## SrMgPd<sub>2</sub>In<sub>4</sub> (#38)
r²SCAN results
elastic constant (C11): 96.1 GPa
elastic constant (C12): 63.6 GPa
elastic constant (C13): 46.4 GPa
elastic constant (C22): 104 GPa
elastic constant (C23): 41.9 GPa
elastic constant (C33): 102 GPa